Relaxed structures from a DFT study of NH3 adsorbed on Ir(211) precovered with 1.6 (MeCp) per nm²

They can include metastable forms and reference structures, such as a clean host or a free molecule. Learned potentials proposed many of the starting structures, and made any amorphous part.

A slab (C18H24Ir120N), relaxed in rev-vdW-DF2 with the first 60 atoms held:
163
Lattice="13.643 0 0 -2.7286 13.3674 0 0 0 25" pbc="T T F"
Ir 6.822 0 6
Ir -0.273 1.337 6
Ir 6.276 2.674 6
Ir -0.819 4.01 6
Ir 5.73 5.347 6
Ir -1.364 6.684 6
Ir 5.184 8.02 6
Ir -1.91 9.357 6
Ir 4.639 10.694 6
Ir -2.456 12.031 6
Ir 2.183 0.446 6.788
Ir 8.732 1.782 6.788
Ir 1.637 3.119 6.788
Ir 8.186 4.456 6.788
Ir 1.091 5.792 6.788
Ir 7.64 7.129 6.788
Ir 0.546 8.466 6.788
Ir 7.094 9.803 6.788
Ir 0 11.139 6.788
Ir 6.549 12.476 6.788
Ir 11.187 0.891 7.575
Ir 4.093 2.228 7.575
Ir 10.642 3.565 7.575
Ir 3.547 4.901 7.575
Ir 10.096 6.238 7.575
Ir 3.002 7.575 7.575
Ir 9.55 8.912 7.575
Ir 2.456 10.248 7.575
Ir 9.004 11.585 7.575
Ir 1.91 12.922 7.575
Ir 0 0 8.363
Ir 6.549 1.337 8.363
Ir -0.546 2.674 8.363
Ir 6.003 4.01 8.363
Ir -1.091 5.347 8.363
Ir 5.457 6.684 8.363
Ir -1.637 8.02 8.363
Ir 4.912 9.357 8.363
Ir -2.183 10.694 8.363
Ir 4.366 12.031 8.363
Ir 9.004 0.446 9.151
Ir 1.91 1.782 9.151
Ir 8.459 3.119 9.151
Ir 1.364 4.456 9.151
Ir 7.913 5.792 9.151
Ir 0.819 7.129 9.151
Ir 7.367 8.466 9.151
Ir 0.273 9.803 9.151
Ir 6.822 11.139 9.151
Ir -0.273 12.476 9.151
Ir 4.366 0.891 9.938
Ir 10.914 2.228 9.938
Ir 3.82 3.565 9.938
Ir 10.369 4.901 9.938
Ir 3.274 6.238 9.938
Ir 9.823 7.575 9.938
Ir 2.729 8.912 9.938
Ir 9.277 10.248 9.938
Ir 2.183 11.585 9.938
Ir 8.732 12.922 9.938
Ir 13.348 1.328 10.732
Ir 6.251 2.658 10.723
Ir 12.801 4.003 10.719
Ir 5.701 5.342 10.72
Ir 12.253 6.671 10.71
Ir 5.155 8.021 10.713
Ir 11.704 9.365 10.717
Ir 4.614 10.694 10.725
Ir 11.169 12.029 10.723
Ir 4.071 13.364 10.73
Ir 2.17 0.435 11.48
Ir 8.714 1.765 11.477
Ir 1.623 3.106 11.454
Ir 8.153 4.442 11.46
Ir 1.063 5.78 11.451
Ir 7.606 7.122 11.453
Ir 0.51 8.464 11.458
Ir 7.062 9.806 11.458
Ir -0.029 11.148 11.48
Ir 6.526 12.482 11.478
Ir 11.192 0.892 12.288
Ir 4.101 2.228 12.331
Ir 10.651 3.545 12.276
Ir 3.55 4.896 12.297
Ir 10.099 6.239 12.256
Ir 3 7.558 12.274
Ir 9.552 8.913 12.262
Ir 2.464 10.261 12.275
Ir 9.011 11.612 12.284
Ir 1.909 12.927 12.286
Ir 0.007 0.007 13.134
Ir 6.558 1.337 13.136
Ir -0.544 2.672 13.134
Ir 6.001 4.009 13.095
Ir 5.452 6.692 13.097
Ir 11.998 8.011 13.082
Ir 4.905 9.35 13.143
Ir 4.369 12.034 13.128
Ir 12.54 5.343 13.156
Ir 11.449 10.701 13.157
Ir 1.878 1.805 13.769
Ir 8.42 3.148 13.763
Ir 1.304 4.454 13.754
Ir 7.892 5.807 13.79
Ir 0.786 7.121 13.775
Ir 7.355 8.451 13.781
Ir 0.239 9.759 13.76
Ir 6.793 11.095 13.765
Ir 8.952 0.438 13.91
Ir -0.331 12.455 13.916
Ir 10.263 4.901 14.487
Ir 2.625 8.877 14.487
Ir 9.175 10.211 14.492
Ir 2.105 11.514 14.548
Ir 4.291 0.876 14.566
Ir 10.826 2.258 14.557
Ir 3.751 3.576 14.595
Ir 3.203 6.261 14.589
Ir 9.766 7.568 14.554
Ir 8.653 12.868 14.566
H 6.901 5.609 15.797
C 9.15 0.492 16.087
C -0.101 12.468 16.097
H 11.803 7.118 16.195
H 11.473 8.751 16.201
N 11.052 7.816 16.261
C 3.277 0.421 16.393
C 9.769 1.828 16.378
C 0.98 11.467 16.377
C 7.518 12.879 16.392
H 8.149 0.297 16.49
H -1.099 12.274 16.508
C 4.686 0.219 16.639
C 11.175 1.66 16.642
C 2.971 4.081 16.558
C 2.675 5.544 16.559
C 11.479 0.212 16.669
H 9.173 2.671 16.73
C 4.411 3.938 16.657
C 4.996 5.255 16.698
C 3.945 6.236 16.662
H 0.753 10.455 16.719
C 2.232 12.131 16.657
H 2.701 1.261 16.784
C 6.428 5.545 16.826
H 7.302 11.874 16.761
H 2.248 3.356 16.935
H 1.728 5.943 16.919
H 4.944 3.059 17.016
H 4.09 7.264 16.994
H 4.347 11.881 17.032
H 13.577 0.182 17.133
H 5.34 0.92 17.163
H 11.807 2.387 17.156
H 10.559 7.713 17.151
H 6.974 4.744 17.346
H 6.621 6.521 17.293
H 3.368 10.439 17.348
H 10.039 11.97 17.307
C 3.378 11.536 17.422
C 9.918 13.054 17.451
H 3.318 11.819 18.49
H 9.78 13.256 18.529

A slab (C18H24Ir120N), relaxed in rev-vdW-DF2 with the first 60 atoms held:
163
Lattice="13.643 0 0 -2.7286 13.3674 0 0 0 25" pbc="T T F"
Ir 6.822 0 6
Ir -0.273 1.337 6
Ir 6.276 2.674 6
Ir -0.819 4.01 6
Ir 5.73 5.347 6
Ir -1.364 6.684 6
Ir 5.184 8.02 6
Ir -1.91 9.357 6
Ir 4.639 10.694 6
Ir -2.456 12.031 6
Ir 2.183 0.446 6.788
Ir 8.732 1.782 6.788
Ir 1.637 3.119 6.788
Ir 8.186 4.456 6.788
Ir 1.091 5.792 6.788
Ir 7.64 7.129 6.788
Ir 0.546 8.466 6.788
Ir 7.094 9.803 6.788
Ir 0 11.139 6.788
Ir 6.549 12.476 6.788
Ir 11.187 0.891 7.575
Ir 4.093 2.228 7.575
Ir 10.642 3.565 7.575
Ir 3.547 4.901 7.575
Ir 10.096 6.238 7.575
Ir 3.002 7.575 7.575
Ir 9.55 8.912 7.575
Ir 2.456 10.248 7.575
Ir 9.004 11.585 7.575
Ir 1.91 12.922 7.575
Ir 0 0 8.363
Ir 6.549 1.337 8.363
Ir -0.546 2.674 8.363
Ir 6.003 4.01 8.363
Ir -1.091 5.347 8.363
Ir 5.457 6.684 8.363
Ir -1.637 8.02 8.363
Ir 4.912 9.357 8.363
Ir -2.183 10.694 8.363
Ir 4.366 12.031 8.363
Ir 9.004 0.446 9.151
Ir 1.91 1.782 9.151
Ir 8.459 3.119 9.151
Ir 1.364 4.456 9.151
Ir 7.913 5.792 9.151
Ir 0.819 7.129 9.151
Ir 7.367 8.466 9.151
Ir 0.273 9.803 9.151
Ir 6.822 11.139 9.151
Ir -0.273 12.476 9.151
Ir 4.366 0.891 9.938
Ir 10.914 2.228 9.938
Ir 3.82 3.565 9.938
Ir 10.369 4.901 9.938
Ir 3.274 6.238 9.938
Ir 9.823 7.575 9.938
Ir 2.729 8.912 9.938
Ir 9.277 10.248 9.938
Ir 2.183 11.585 9.938
Ir 8.732 12.922 9.938
Ir 13.341 1.33 10.72
Ir 6.248 2.672 10.711
Ir 12.795 4.011 10.711
Ir 5.704 5.352 10.718
Ir 12.254 6.684 10.726
Ir 5.166 8.017 10.725
Ir 11.711 9.355 10.728
Ir 4.616 10.685 10.73
Ir 11.162 12.015 10.725
Ir 4.067 13.357 10.716
Ir 2.151 0.431 11.458
Ir 8.7 1.77 11.455
Ir 1.603 3.11 11.455
Ir 8.154 4.456 11.454
Ir 1.057 5.797 11.454
Ir 7.612 7.136 11.479
Ir 0.523 8.473 11.477
Ir 7.082 9.792 11.48
Ir -0.016 11.125 11.479
Ir 6.535 12.461 11.455
Ir 3.549 4.908 12.249
Ir 11.188 0.886 12.296
Ir 4.099 2.214 12.257
Ir 10.642 3.546 12.273
Ir 10.102 6.252 12.273
Ir 3.01 7.605 12.284
Ir 9.552 8.917 12.286
Ir 2.458 10.249 12.287
Ir 9.012 11.584 12.332
Ir 1.919 12.908 12.297
Ir 6.543 1.337 13.092
Ir 13.093 2.679 13.091
Ir 5.992 4.002 13.143
Ir 12.54 5.341 13.146
Ir 5.445 6.689 13.142
Ir -1.636 8.025 13.126
Ir 4.919 9.365 13.133
Ir -2.171 10.697 13.132
Ir 4.369 12.029 13.143
Ir 10.913 13.362 13.102
Ir 8.947 0.442 13.758
Ir 1.891 1.784 13.79
Ir 8.428 3.113 13.776
Ir 1.329 4.447 13.776
Ir 7.876 5.746 13.757
Ir 0.794 7.083 13.762
Ir 6.789 11.162 13.769
Ir -0.299 12.516 13.768
Ir 7.31 8.446 13.91
Ir 0.212 9.786 13.911
Ir 3.708 3.575 14.485
Ir 10.266 4.869 14.486
Ir 3.18 6.176 14.493
Ir 9.742 7.503 14.547
Ir 4.305 0.931 14.551
Ir 10.845 2.25 14.59
Ir 2.646 8.849 14.566
Ir 9.201 10.231 14.568
Ir 2.096 11.587 14.556
Ir 8.664 12.932 14.598
H 0.922 1.569 15.794
C 7.526 8.452 16.09
C 0.406 9.829 16.084
H 6.372 0.606 16.164
N 5.547 1.206 16.287
H 5.858 2.185 16.291
C 8.601 7.447 16.371
C 1.501 8.844 16.387
C 8.179 9.77 16.392
C 1.03 11.163 16.371
H 6.526 8.257 16.494
H -0.595 9.636 16.49
C 10.622 0.077 16.563
C 10.337 1.543 16.564
C 9.585 9.562 16.643
C 2.436 10.989 16.641
C 12.657 1.237 16.696
C 11.613 2.225 16.657
H 8.365 6.435 16.705
C 9.854 8.105 16.66
C 2.735 9.539 16.671
H 0.43 12.005 16.721
C 9.332 13.291 16.658
C 0.447 1.514 16.823
H 1.281 7.838 16.751
H 7.604 10.611 16.782
H 9.399 1.954 16.939
H 7.17 12.722 16.944
H 11.768 3.254 16.983
H 9.858 12.407 17.017
H 11.966 7.853 17.052
H 5.083 0.992 17.174
H 4.829 9.5 17.152
H 10.239 10.26 17.171
H 3.065 11.695 17.19
H 0.985 0.708 17.343
H 0.653 2.488 17.288
H 4.014 7.924 17.318
H 10.982 6.409 17.351
C 10.993 7.505 17.431
C 3.894 9.007 17.461
H 10.924 7.782 18.5
H 3.747 9.207 18.539

A slab (C18H24Ir120N), relaxed in rev-vdW-DF2 with the first 60 atoms held:
163
Lattice="13.643 0 0 -2.7286 13.3674 0 0 0 25" pbc="T T F"
Ir 6.822 0 6
Ir -0.273 1.337 6
Ir 6.276 2.674 6
Ir -0.819 4.01 6
Ir 5.73 5.347 6
Ir -1.364 6.684 6
Ir 5.184 8.02 6
Ir -1.91 9.357 6
Ir 4.639 10.694 6
Ir -2.456 12.031 6
Ir 2.183 0.446 6.788
Ir 8.732 1.782 6.788
Ir 1.637 3.119 6.788
Ir 8.186 4.456 6.788
Ir 1.091 5.792 6.788
Ir 7.64 7.129 6.788
Ir 0.546 8.466 6.788
Ir 7.094 9.803 6.788
Ir 0 11.139 6.788
Ir 6.549 12.476 6.788
Ir 11.187 0.891 7.575
Ir 4.093 2.228 7.575
Ir 10.642 3.565 7.575
Ir 3.547 4.901 7.575
Ir 10.096 6.238 7.575
Ir 3.002 7.575 7.575
Ir 9.55 8.912 7.575
Ir 2.456 10.248 7.575
Ir 9.004 11.585 7.575
Ir 1.91 12.922 7.575
Ir 0 0 8.363
Ir 6.549 1.337 8.363
Ir -0.546 2.674 8.363
Ir 6.003 4.01 8.363
Ir -1.091 5.347 8.363
Ir 5.457 6.684 8.363
Ir -1.637 8.02 8.363
Ir 4.912 9.357 8.363
Ir -2.183 10.694 8.363
Ir 4.366 12.031 8.363
Ir 9.004 0.446 9.151
Ir 1.91 1.782 9.151
Ir 8.459 3.119 9.151
Ir 1.364 4.456 9.151
Ir 7.913 5.792 9.151
Ir 0.819 7.129 9.151
Ir 7.367 8.466 9.151
Ir 0.273 9.803 9.151
Ir 6.822 11.139 9.151
Ir -0.273 12.476 9.151
Ir 4.366 0.891 9.938
Ir 10.914 2.228 9.938
Ir 3.82 3.565 9.938
Ir 10.369 4.901 9.938
Ir 3.274 6.238 9.938
Ir 9.823 7.575 9.938
Ir 2.729 8.912 9.938
Ir 9.277 10.248 9.938
Ir 2.183 11.585 9.938
Ir 8.732 12.922 9.938
Ir 13.341 1.33 10.72
Ir 6.248 2.672 10.711
Ir 12.795 4.011 10.711
Ir 5.704 5.352 10.719
Ir 12.254 6.684 10.726
Ir 5.167 8.017 10.725
Ir 11.711 9.355 10.728
Ir 4.616 10.685 10.73
Ir 11.162 12.015 10.725
Ir 4.067 13.357 10.716
Ir 2.151 0.431 11.458
Ir 8.7 1.77 11.455
Ir 1.602 3.11 11.455
Ir 8.154 4.456 11.454
Ir 1.057 5.796 11.454
Ir 7.612 7.136 11.479
Ir 0.523 8.473 11.477
Ir 7.082 9.792 11.48
Ir -0.016 11.124 11.479
Ir 6.535 12.461 11.455
Ir 3.549 4.908 12.249
Ir 11.188 0.886 12.296
Ir 4.099 2.214 12.257
Ir 10.642 3.546 12.274
Ir 10.102 6.252 12.273
Ir 3.01 7.605 12.284
Ir 9.552 8.917 12.286
Ir 2.458 10.249 12.287
Ir 9.012 11.584 12.332
Ir 1.919 12.908 12.297
Ir 6.543 1.337 13.093
Ir 13.093 2.679 13.091
Ir 5.992 4.002 13.143
Ir 12.54 5.341 13.146
Ir 5.445 6.69 13.142
Ir -1.636 8.025 13.126
Ir 4.919 9.365 13.133
Ir -2.171 10.697 13.133
Ir 4.369 12.029 13.143
Ir 10.913 13.362 13.102
Ir 8.947 0.443 13.759
Ir 1.891 1.784 13.79
Ir 8.428 3.113 13.776
Ir 1.329 4.447 13.776
Ir 7.876 5.746 13.757
Ir 0.794 7.084 13.762
Ir 6.789 11.163 13.77
Ir -0.299 12.515 13.768
Ir 7.31 8.446 13.911
Ir 0.213 9.787 13.912
Ir 3.707 3.575 14.485
Ir 10.266 4.869 14.486
Ir 3.18 6.176 14.494
Ir 9.743 7.502 14.547
Ir 4.304 0.932 14.551
Ir 10.845 2.25 14.591
Ir 2.647 8.849 14.566
Ir 9.202 10.231 14.568
Ir 2.098 11.587 14.555
Ir 8.666 12.932 14.597
H 0.919 1.593 15.789
H 6.401 0.662 16.128
C 7.529 8.452 16.091
C 0.409 9.83 16.085
N 5.537 1.196 16.293
H 5.782 2.191 16.359
C 8.605 7.448 16.372
C 1.504 8.846 16.389
C 8.181 9.771 16.392
C 1.033 11.165 16.371
H 6.529 8.256 16.496
H -0.591 9.638 16.492
C 10.63 0.074 16.564
C 10.338 1.539 16.565
C 9.587 9.564 16.642
C 2.439 10.991 16.639
C 12.659 1.244 16.695
C 11.61 2.227 16.658
H 8.37 6.436 16.707
C 9.857 8.108 16.659
C 2.739 9.541 16.669
H 0.433 12.007 16.72
C 9.341 13.296 16.655
C 0.448 1.529 16.82
H 1.285 7.84 16.753
H 7.605 10.611 16.782
H 9.398 1.945 16.939
H 7.183 12.717 16.948
H 11.758 3.257 16.985
H 11.97 7.855 17.047
H 9.874 12.415 17.012
H 4.833 9.504 17.148
H 5.099 0.893 17.168
H 10.241 10.263 17.169
H 3.072 11.697 17.184
H 0.993 0.724 17.336
H 0.649 2.503 17.288
H 4.02 7.927 17.316
H 10.988 6.412 17.35
C 10.999 7.509 17.429
C 3.9 9.01 17.458
H 10.931 7.787 18.497
H 3.755 9.211 18.536

A slab (C18H24Ir120N), relaxed in rev-vdW-DF2 with the first 60 atoms held:
163
Lattice="13.643 0 0 -2.7286 13.3674 0 0 0 25" pbc="T T F"
Ir 6.822 0 6
Ir -0.273 1.337 6
Ir 6.276 2.674 6
Ir -0.819 4.01 6
Ir 5.73 5.347 6
Ir -1.364 6.684 6
Ir 5.184 8.02 6
Ir -1.91 9.357 6
Ir 4.639 10.694 6
Ir -2.456 12.031 6
Ir 2.183 0.446 6.788
Ir 8.732 1.782 6.788
Ir 1.637 3.119 6.788
Ir 8.186 4.456 6.788
Ir 1.091 5.792 6.788
Ir 7.64 7.129 6.788
Ir 0.546 8.466 6.788
Ir 7.094 9.803 6.788
Ir 0 11.139 6.788
Ir 6.549 12.476 6.788
Ir 11.187 0.891 7.575
Ir 4.093 2.228 7.575
Ir 10.642 3.565 7.575
Ir 3.547 4.901 7.575
Ir 10.096 6.238 7.575
Ir 3.002 7.575 7.575
Ir 9.55 8.912 7.575
Ir 2.456 10.248 7.575
Ir 9.004 11.585 7.575
Ir 1.91 12.922 7.575
Ir 0 0 8.363
Ir 6.549 1.337 8.363
Ir -0.546 2.674 8.363
Ir 6.003 4.01 8.363
Ir -1.091 5.347 8.363
Ir 5.457 6.684 8.363
Ir -1.637 8.02 8.363
Ir 4.912 9.357 8.363
Ir -2.183 10.694 8.363
Ir 4.366 12.031 8.363
Ir 9.004 0.446 9.151
Ir 1.91 1.782 9.151
Ir 8.459 3.119 9.151
Ir 1.364 4.456 9.151
Ir 7.913 5.792 9.151
Ir 0.819 7.129 9.151
Ir 7.367 8.466 9.151
Ir 0.273 9.803 9.151
Ir 6.822 11.139 9.151
Ir -0.273 12.476 9.151
Ir 4.366 0.891 9.938
Ir 10.914 2.228 9.938
Ir 3.82 3.565 9.938
Ir 10.369 4.901 9.938
Ir 3.274 6.238 9.938
Ir 9.823 7.575 9.938
Ir 2.729 8.912 9.938
Ir 9.277 10.248 9.938
Ir 2.183 11.585 9.938
Ir 8.732 12.922 9.938
Ir 6.796 0 10.717
Ir 13.343 1.335 10.724
Ir 6.252 2.667 10.72
Ir 12.798 4.01 10.723
Ir 5.705 5.344 10.721
Ir 12.253 6.669 10.72
Ir 5.159 8.011 10.717
Ir 11.703 9.351 10.721
Ir 4.613 10.695 10.714
Ir 11.156 12.024 10.709
Ir 2.152 0.448 11.453
Ir 8.706 1.777 11.455
Ir 1.605 3.127 11.487
Ir 8.166 4.452 11.452
Ir 1.066 5.777 11.484
Ir 7.619 7.126 11.454
Ir 0.515 8.452 11.458
Ir 7.065 9.799 11.461
Ir -0.034 11.129 11.456
Ir 6.527 12.47 11.458
Ir 1.912 12.928 12.248
Ir 11.19 0.886 12.279
Ir 4.099 2.257 12.275
Ir 10.646 3.535 12.305
Ir 3.551 4.903 12.28
Ir 10.092 6.253 12.289
Ir 3.011 7.565 12.297
Ir 9.547 8.92 12.302
Ir 2.466 10.235 12.259
Ir 9.003 11.582 12.328
Ir 6.54 1.349 13.149
Ir -0.546 2.677 13.096
Ir 6.004 4.023 13.123
Ir -1.092 5.35 13.147
Ir 5.464 6.678 13.144
Ir 12.001 8.015 13.099
Ir 4.91 9.36 13.093
Ir -2.184 10.698 13.099
Ir -2.726 13.357 13.106
Ir 4.366 12.032 13.155
Ir 8.946 0.442 13.751
Ir 1.895 1.735 13.761
Ir 8.428 3.122 13.777
Ir 7.89 5.785 13.778
Ir 0.789 7.165 13.77
Ir 7.313 8.455 13.76
Ir 0.256 9.804 13.791
Ir 6.793 11.136 13.786
Ir -0.304 12.468 13.779
Ir 1.309 4.443 13.922
Ir 4.279 0.829 14.49
Ir 10.255 4.89 14.502
Ir 3.196 6.241 14.549
Ir 2.074 11.596 14.485
Ir 10.848 2.255 14.639
Ir 3.744 3.503 14.552
Ir 9.761 7.534 14.597
Ir 2.668 8.951 14.55
Ir 9.205 10.226 14.603
Ir 8.675 12.941 14.561
H -0.74 9.567 15.813
C 1.543 4.485 16.105
H 4.782 8.721 16.105
H -0.333 2.384 16.193
C 12.305 0.359 16.334
C 12.373 1.839 16.267
N 3.896 9.207 16.298
C 2.642 3.499 16.393
C 2.177 5.818 16.382
H 4.093 10.208 16.403
H 0.552 4.305 16.541
C 10.917 0.026 16.605
H 8.112 0.705 16.597
C 3.887 4.189 16.647
C 3.589 5.64 16.623
C 8.98 7.999 16.562
C 8.676 9.462 16.562
H 10.453 13.145 16.626
C 10.177 1.317 16.705
H 1.586 6.66 16.747
C 10.42 7.864 16.668
C 11 9.181 16.708
C 9.943 10.159 16.668
C 11.133 2.39 16.753
H 2.43 2.494 16.764
C -1.212 9.479 16.839
H 8.268 7.255 16.921
H 7.73 9.857 16.936
H 8.349 2.415 17.021
H 6.011 4.072 16.985
H 10.955 6.977 17.007
H 10.08 11.171 17.046
C 8.755 1.403 17.157
H 10.968 3.385 17.166
H 4.235 6.345 17.153
H 3.479 8.846 17.162
H 7.845 12.519 17.163
H 5.139 2.552 17.286
H -0.662 8.672 17.345
H -1.025 10.446 17.327
C 5.077 3.645 17.384
H 8.693 1.137 18.229
H 5.014 3.901 18.458
